DFT results

r2SCAN+rVV10 gives AuSiNS (P4/nnc) a ρ<sub>calc</sub> of 6.63 g/cm3, a formation energy with respect to competing phases of 146 meV per atom and an E<sub>coh</sub> per atom of 4.73 eV/atom.
r2SCAN+rVV10 predicts that Te<sub>2</sub>SO<sub>3</sub> (Pmn2<sub>1</sub>) has a ρ<sub>calc</sub> of 4.88 g/cm3, a formation energy with respect to competing phases of 169 meV per atom and an E<sub>coh</sub> per atom of 3.51 eV/atom.
r2SCAN meta-GGA gives Hf<sub>2</sub>GeO<sub>2</sub> (Cmcm) a magnetic moment per atom of 0.00 Bohr magnetons per atom.
r2SCAN meta-GGA gives Ta<sub>3</sub>N<sub>2</sub> (P6<sub>3</sub>/mmc) a ρ<sub>calc</sub> of 15.50 g/cm3, an E<sub>coh</sub> per atom of 7.68 eV/atom and an electronic DOS g(E<sub>F</sub>) of 0.48 per eV per atom.
r2SCAN+U predicts that CeICl (P6<sub>3</sub>mc) has a rigidity modulus of 8 GPa and a Young's modulus of 20 GPa.
r2SCAN meta-GGA gives VCr2As3 (P63/mcm) a ρ<sub>calc</sub> of 6.30 g/cm3, a formation energy with respect to competing phases of 19 meV per atom, an E<sub>coh</sub> per atom of 3.85 eV/atom and an electronic DOS g(E<sub>F</sub>) of 0.47 per eV per atom.
r2SCAN meta-GGA gives TiGe<sub>2</sub>N<sub>4</sub> (Imma) a ρ<sub>calc</sub> of 5.77 g/cm3, a formation energy with respect to competing phases of 162 meV per atom and an E<sub>coh</sub> per atom of 5.03 eV/atom.
r2SCAN+rVV10 predicts that Cs<sub>2</sub>Te (cesium telluride) (Fm-3m) has a rigidity modulus of 4 GPa and a Young's modulus of 10 GPa.
r2SCAN+U predicts that AlMoO<sub>3</sub> (R-3) has a bulk modulus of 225 GPa.
r2SCAN meta-GGA gives a (001) slab of SrCa<sub>2</sub>LaLuFe<sub>2</sub>Nb<sub>2</sub>As<sub>2</sub>N<sub>6</sub>S (I4mm) a surface energy γ of 0.52 J m⁻².
r2SCAN meta-GGA gives a (010) slab of VO (vanadium monoxide) (C2/m) a surface energy γ of 1.31 J m⁻².
r2SCAN meta-GGA predicts that Ra<sub>3</sub>SrSi<sub>2</sub>O<sub>8</sub> (P-3m1) has a volume per atom of 16.8 Å^3/atom.
r2SCAN meta-GGA predicts that TaRe<sub>2</sub>C (I4/mmm) has a ρ<sub>calc</sub> of 17.79 g/cm3, a formation energy with respect to competing phases of 125 meV per atom, an E<sub>coh</sub> per atom of 7.92 eV/atom and an electronic DOS g(E<sub>F</sub>) of 0.51 per eV per atom.
r2SCAN+rVV10 predicts that Y2Rh3AuHg2 (Cmmm) has a magnetic moment per atom of 0.00 Bohr magnetons per atom.
r2SCAN meta-GGA gives Li<sub>3</sub>GeS<sub>2</sub> (R-3m) an enthalpy of formation of -1.18 eV/atom.
r2SCAN meta-GGA predicts that Sr5VSb4 (C2) has a volume per atom of 33.6 Å^3/atom.
r2SCAN meta-GGA gives Mg<sub>2</sub>Nb<sub>3</sub>W<sub>5</sub> (Cmme) a ρ<sub>calc</sub> of 11.98 g/cm3, a formation energy with respect to competing phases of 49 meV per atom, an E<sub>coh</sub> per atom of 6.26 eV/atom and an electronic DOS g(E<sub>F</sub>) of 0.45 per eV per atom.
r2SCAN+U gives Li2CrNbV2O8 (C2/c) (remark: not an altermagnet, but too close in energy to one to be ranked) a maximum spin polarization of the current over all directions of 0.00 %, a maximum altermagnetic spin splitting of 0.00 eV and a mean altermagnetic band splitting of 0.000 eV.
r2SCAN+DMFT at 600 K with U = 3 eV and a fixed double counting gives Ni<sub>2</sub>Pd<sub>3</sub> (P-3m1) (u: 3.0, double counting: fixed, bands: r2scan, kelvin: 600) a spectral weight on magnetic ions normalised to the total at the poorer edge of the DMFT energy gap, assigned 0 if there is no gap or a broad band sets it of 0.00 %.
r2SCAN meta-GGA predicts that LaF (lanthanum monofluoride) (P2<sub>1</sub>/c) has a ρ<sub>calc</sub> of 5.80 g/cm3, a formation energy with respect to competing phases of 42 meV per atom, an E<sub>coh</sub> per atom of 5.37 eV/atom and an electronic DOS g(E<sub>F</sub>) of 0.36 per eV per atom.
r2SCAN meta-GGA predicts that InVO<sub>3</sub> (Pm-3m) has an enthalpy of formation of -1.90 eV/atom.
r2SCAN meta-GGA gives Gd2Mg2O5 (P21/m) a maximum magnetic moment on an individual atom of 6.86 μB, a saturation magnetisation μ_0M_s of 0.00 T and an energy of the lowest non-ferromagnetic order relative to the ferromagnetic state of -4 meV per magnetic atom.
isotropic Eliashberg theory in PBEsol predicts that Ti<sub>4</sub>CN<sub>3</sub> (Pm-3m) has an isotropic Eliashberg T<sub>c</sub> of 3.6 K.
r2SCAN meta-GGA predicts that the (112) surface of V3B4 (Immm) has a surface energy γ of 3.05 J m⁻².